Simulation summary

1. ion-pair production in the gas phase (e + OsO3F → OsO2F⁺ + O⁻ + e): CCSD(T)//ωB97X-D3(BJ) (remark: not checked against measurements; some of this molecule's thresholds have a large triples correction) thermochemical threshold energy at 0 K 12.49 eV
2. Sb-doped 3C-SiC (F-43m, 4.5×10²⁰ cm⁻³, 0.926% of Si sites substituted), non-SOC calculation, ordered array of neutral impurities, host at its undoped r2SCAN lattice constants: TASK on r2SCAN geometries (remark: the same calculation in HSE06 missed its lab check) calculated change in the band gap (undoped host with as many electrons in jellium) -0.014 eV, optical effective mass (undoped host with as many electrons in jellium) 0.308 m_e, unscreened plasma energy (undoped host with as many electrons in jellium) 1.42 eV
3. amorphous mixed oxide of indium, gallium and zinc in the atomic proportions 4:1:1, 12 Ga atoms, no defects, quench #4: DFT-r2SCAN (remark: such values missed their lab check; a learned potential made the glass) mean size of the quadrupole coupling C_Q of ⁷¹Ga (over all) 15.9 MHz, mean size of the quadrupole coupling C_Q of ⁷¹Ga (over the 3 bonded to 4 O) 23.7 MHz, mean size of the quadrupole coupling C_Q of ⁷¹Ga (over the 6 bonded to 5 O) 12.2 MHz, mean size of the quadrupole coupling C_Q of ⁷¹Ga (over the 3 bonded to 6 O) 15.7 MHz
4. isolated neutral Be–Ir atom pair, head-on approach along the lowest potential curve found, at the stated c.m. energy: scalar-relativistic Hartree-Fock (remark: not checked against measurements) distance of closest approach (at 300 eV) 0.585 Å, distance of closest approach (at 1000 eV) 0.3916 Å, distance of closest approach (at 3000 eV) 0.2506 Å
5. Rh2Si [Pnma], Rh vacancy: DFT-r2SCAN (remark: this method missed its lab check on diffusion in compounds) effective formation energy (stoichiometric crystal at 300 °C) 1.41 eV
6. Ga–P bond oxidation in GaCl2(H2O)-PH2 (GaP cluster model) by aqueous Br2, stepwise oxidative pathway, 1 M etchant, 3 added explicit waters: ωB97M-V/C-PCM//B3LYP-D4 (remark: this method missed its lab check; the change with temperature is unreliable; the metal has fewer neighbors than in many solids, so may react far more easily than its film; the metal may hold too few waters; ωB97M-V's barriers on metals are below measured ones) log10 of the Eyring rate per bond in s⁻¹ (80 °C, 1 mol/L of etchant) 6.9
7. gas-phase reaction PH2(OiPr) → PH + iPrOH: ωB97M(2)//PBE0-D3(BJ) (remark: not checked against measurements; the products need a change of spin) activation enthalpy at 298 K (one step) 262.0 kJ/mol
8. gas-phase reaction GaHF2 → GaHF + F: a collision-limit estimate on ωB97M-V//PBE0-D3(BJ) (remark: not checked against measurements) log10 of an upper bound on the high-pressure rate constant in s⁻¹ (200 °C) -40.9, log10 of an upper bound on the high-pressure rate constant in s⁻¹ (300 °C) -30.8, log10 of an upper bound on the high-pressure rate constant in s⁻¹ (400 °C) -23.7
9. shorted MIM capacitor with a wurtzite Al0.67Sc0.33N(0001) layer and SrNbO3(001) electrodes (SrO termination), 8 cation planes thick, ordered alloy with zigzag chains of the rarer cation, cubic perovskite SrNbO3 strained to fit the film, abrupt single-domain model: r2SCAN+rVV10 (remark: the same calculation in HSE06 missed its lab check; an electrode reconstructed; carriers spilled into the film in r2SCAN+rVV10, so barriers and fields reflect a pinned band edge, not the interface) electron barrier (interface that the polarization points away from) 1.39 eV, electron barrier (interface that the polarization points toward) -0.99 eV, hole barrier (interface that the polarization points away from) 1.02 eV, hole barrier (interface that the polarization points toward) 3.40 eV
10. the gas-phase reaction SiH3(hmds) → SiH2 + SiMe3(NHSiMe3), hmds: bis(trimethylsilyl)amido: CCSD(T)//PBE0-D3(BJ) (remark: not checked against measurements) reaction enthalpy at 298 K 278.6 kJ/mol
11. CH3C(CH2)CH3 adsorbed on Mo(110): detailed balance with unit sticking on rev-vdW-DF2 (remark: this method missed its lab check on binding energies) log10 of the desorption rate constant in s⁻¹ (200 °C) 0.5, log10 of the desorption rate constant in s⁻¹ (300 °C) 3.5, log10 of the desorption rate constant in s⁻¹ (400 °C) 5.5
12. amorphous HfO2 with 6.7 OH per nm², N atom (bonded to 2 H and N, and to Hf of the surface) of intact adsorbed N2H4, coverage 0.84 per nm²: r2SCAN+rVV10 (remark: one small patch, and a learned potential made the glass) bond length N-H 1.02 Å, bond length N-N 1.44 Å, bond length N-Hf (to the surface) 2.48 Å, height above the adsorbate-free surface's top heavy atom -1.3 Å
13. a-Al2O3 surface, OH coverage 7.2 nm⁻², etch step *Al + *OH + HF(g) + H2O(g) → *Al-F + H2O(g) + H2O(g) (HF turning OH into H2O, with H2O as the proton's relay), 1.11 nm² supercell: HSE06-D3(BJ)//r2SCAN+rVV10 (remark: not checked against measurements; one patch of a glass that a learned potential made; the surface is metastable, as it has a lower form) co-adsorption energy of both molecules before reaction (negative if bound) -1.50 eV, reaction energy (from the separated reactants to the separated products) -0.48 eV, reaction energy (from the separated reactants to the separated products, at the best site found) -0.69 eV, reaction energy (from the separated reactants to the adsorbed products, before desorption) -1.47 eV
14. diamond (Fd-3m) with N on 0.781% of the C sites (1.4×10²¹ cm⁻³), periodic array of neutral dopants, at the undoped r2SCAN lattice, site symmetry 3m, no spin-orbit coupling: LAK on r2SCAN geometries (remark: not checked against measurements) shift of the valence band edge on doping (aligned at the host's cores) -0.008 eV, spectral weight kept by the valence band edge 97 %, share of the valence band edge on N 2.2 %, spin splitting of the valence band edge (minority minus majority) 0.023 eV, shift of the conduction band edge on doping (aligned at the host's cores) -0.068 eV, spectral weight kept by the conduction band edge 77 %
15. gas-phase reaction In(MeCp)3 → In(MeCp)2 + MeCp: a collision-limit estimate on CCSD(T)//PBE0-D3(BJ) (remark: not checked against measurements; a species has a lower, rearranged form) log10 of an upper bound on the high-pressure rate constant in s⁻¹ (200 °C) -1.2, log10 of an upper bound on the high-pressure rate constant in s⁻¹ (300 °C) 2.8, log10 of an upper bound on the high-pressure rate constant in s⁻¹ (400 °C) 5.6
16. InGaZnO4 (amorphous), O atom (bonded to 1 In, 1 Ga and 1 Zn; to 2 In, 1 Ga and 1 Zn without the defect; 3.00 Å from the defect) at an O vacancy (charge +2; the missing O was bonded to 3 In and 1 Ga; nearest metals In at 2.2 Å, Ga at 2.2 Å, In at 2.4 Å, In at 2.9 Å and Zn at 3.5 Å): LAK on r2SCAN geometries (remark: such values missed their lab check; a learned potential made the glass) quadrupole coupling C_Q of ¹⁷O 4.71 MHz
17. bare (0001) face of ruthenium, reaction RuCp2 → C10H9Ru* + H* (by C-H scission; RuCp2 = bis(cyclopentadienyl)ruthenium) at a full inhibitor layer of ethanol (bound by EtOH → C2H5O* + ½ H2; 5.7 per nm²), in-plane cell area 1.57 nm², pressure of the gas 10 Pa: transition-state theory on r2SCAN+rVV10 (remark: not checked against measurements; an unconfirmed saddle; assumes that the H is carried off; the inhibitors move aside, over an unknown barrier; with estimated vibrations) log10 of the net rate per site in s⁻¹, ignoring competing reactions (150 °C) -4.5, log10 of the net rate per site in s⁻¹, ignoring competing reactions (250 °C) -3.7, log10 of the net rate per site in s⁻¹, ignoring competing reactions (350 °C) -3.1
18. the gas-phase dissociative electron attachment e⁻ + CrI2 → CrI + I⁻: r2SCAN-D4//ωB97X-D3(BJ) (remark: not checked against measurements) thermochemical threshold energy at 0 K -0.46 eV
19. uncovered W(100) substrate, one impact of a neutral 8 eV He atom, incident along the normal, on a line that passes 1.27 Å from W at the top and 1.01 Å from W 1.5 Å below the top, slab at 0 K, at the moment of the greatest force on the projectile: DFT-r2SCAN (remark: not checked against measurements; one trajectory, not a mean) potential energy (relative to the slab at rest and the projectile far away) 4.41 eV
20. the gas-phase reaction SiCl3(CH2CH2CH3) + Si(NH2)(OSiH3)3 → SiCl2(NH2)(CH2CH2CH3) + SiCl(OSiH3)3, second reactant: a molecular model of an amino group on oxide; surface modeled: silicon oxynitride: r2SCAN-D4//ωB97X-D3(BJ) (remark: not checked against measurements) transition-state enthalpy at 298 K (relative to the separated reactants, singlet path, step 1 of 2) 49.2 kJ/mol
21. gaseous V(NMe2)2⁺, triplet, cation of: bis(dimethylamido)vanadium: ωB97M-V//ωB97X-D3(BJ) (remark: the singlet is spin-contaminated, so the true gap is probably about twice this) electronic energy of the singlet relative to the triplet 0.49 eV
22. Al(111) slab, initially bare, with Cl surface coverage of 4.8 atoms per square nanometre, removal of one surface atom as AlCl(g), 0.83 nm² supercell: rev-vdW-DF2//r2SCAN+rVV10 (remark: not checked against measurements; a rebuilt layer, which a real surface needn't reach; an upper bound) removal energy (at the easiest site found, with any ligands taken from the surface) 2.21 eV
23. hydrogenated amorphous silicon, with 10% H (modelled as H12Si108), reaction Si-Si + H2O → Si-OH + H-Si of one molecule with one Si-Si bond, at one 2.43 Å bond picked for a low transition state and for a low product, with the attacked Si bonded to 4 Si, and the leaving Si to 4 Si at angles of 62°, 91° and 119° to the bond: transition-state theory on r2SCAN+rVV10 (remark: not checked against measurements; a learned potential made the glass; the highest of 2 saddles; no tunnelling or back reaction) log10 of the prefactor in s⁻¹ (including the zero-point term, 25 °C) 12.0, log10 of the rate constant in s⁻¹ (once the molecule is beside the bond, 400 °C) 7.8, log10 of the prefactor in s⁻¹ (including the zero-point term, 400 °C) 11.9, log10 of the rate constant in s⁻¹ (once the molecule is beside the bond, 900 °C) 9.5, log10 of the prefactor in s⁻¹ (including the zero-point term, 900 °C) 11.8
24. Co(CO)3(NO)/Si(100)-(2×1)-Cl (one Cl bonded to each dimer atom), non-dissociative adsorption, θ = 0.85 nm⁻²: r2SCAN+rVV10 (remark: not checked against measurements) adsorption energy (negative if bound) -0.32 eV
25. O vacancy near the interface of SiO2-on-Si(001) (structure model 2), 1.4 Å into the amorphous SiO2 from interface 1, total charge 0, reaction: Si-Si + H2O → Si-OH + H-Si: HSE06 + transition-state theory with a kT/h prefactor (remark: one path at one site in one model; the reactants have a lower arrangement; not checked against measurements) log10 of the zero-point-corrected forward rate per second (at 125 °C) -1.8, log10 of the zero-point-corrected forward rate per second (at 400 °C) 4.5
26. P63mc phase of GaN incorporating 1.2×10²¹ Se atoms per cm³ in place of 2.78% of its N atoms, non-SOC calculation, ordered array of neutral impurities, host at its undoped r2SCAN lattice constants: DFT-r2SCAN (remark: not checked against measurements) Fermi level above the conduction band edge (undoped host with as many electrons in rigid bands) 1.338 eV, density of states at the Fermi level (undoped host with as many electrons in rigid bands) 2e+21 per eV per cm³
27. m-ZrO2(-111) hydroxylated with 4.5 bridging OH nm⁻², reaction O-H* + Ru(EtCp)2 → O-Ru(EtCp)* + EtCpH (Ru(EtCp)2 = bis(ethylcyclopentadienyl)ruthenium) at a full inhibitor layer of ethanol (bound by EtOH + OH* → C2H5O* + H2O; 4.5 per nm²), less one molecule per cell,, in-plane cell area 1.33 nm², pressure of the gas 10 Pa: transition-state theory on optB88-vdW//r2SCAN+rVV10 (remark: not checked against measurements; with estimated vibrations) log10 of the net rate per site in s⁻¹, ignoring competing reactions (150 °C) -16.6, log10 of the net rate per site in s⁻¹, ignoring competing reactions (250 °C) -13.5, log10 of the net rate per site in s⁻¹, ignoring competing reactions (350 °C) -11.6
28. monoclinic Hf0.5Zr0.5O2 of space group P21/c doped with Al (6.25% of cation sites) and Ce (3.12% of cation sites), compensated by vacancies on 1.56% of O sites, stress-free, Zr15Hf14Al2CeO63 SQS supercell, one configuration: DFT-HSE06 (remark: not checked against measurements) calculated band gap (counting any defect levels) 4.10 eV
29. β-Si3N4 (0001) facet functionalized with NH2 at 6.0/nm² and NH at 6.0/nm², C atom (in C5HF6O2, which has no bond to the surface; bonded to H and 2 C) of reacted hexafluoroacetylacetone (enol) (split into C5HF6O2 (with no bond to the surface) and H (on N)), areal coverage of 0.67 per square nanometer: PBEsol ΔSCF on r2SCAN+rVV10 geometries (remark: its lab check passed, but had no case like this; other products may be lower) core-level C 1s binding energy (from the vacuum level of the adsorbate-free surface, calibrated to one measured line) 288.29 eV
30. Ca-doped wurtzite Zn0.67Mg0.33O with Ca on 8.33% of cation sites, stress-free, Zn28Mg16Ca4O48 SQS supercell, one configuration: DFT (LDA) (remark: not checked against measurements) static permittivity perpendicular to c (at fixed strain) 7.50, static permittivity along c (at fixed strain) 8.73
31. gas-phase reaction PtMe2(cod) + H2O → PtMe(OH)(cod) + CH4, cod: 1,5-cyclooctadiene: transition-state theory on CCSD(T)//PBE0-D3(BJ) (remark: not checked against measurements; the barrier from the reactants' complex may be much higher) log10 of the rate per molecule in s⁻¹ under 100 Pa of the co-reactant (200 °C) -13.0, log10 of the rate per molecule in s⁻¹ under 100 Pa of the co-reactant (300 °C) -10.4, log10 of the rate per molecule in s⁻¹ under 100 Pa of the co-reactant (400 °C) -8.5
32. amorphous mixed oxide of indium, gallium and zinc in the atomic proportions 2:1:2, Zn atom (bonded to 5 O; 3.66 Å from the defect) at an O vacancy holding two H (charge 0; as two H on metals; the missing O was bonded to 2 In, 1 Ga and 1 Zn; nearest metals Zn at 1.9 Å, In at 2.2 Å, Ga at 2.3 Å, In at 2.6 Å and Zn at 3.1 Å): LAK on r2SCAN geometries (remark: such values missed their lab check; a learned potential made the glass; includes a lasting rearrangement of the glass) quadrupole coupling C_Q of ⁶⁷Zn 20.9 MHz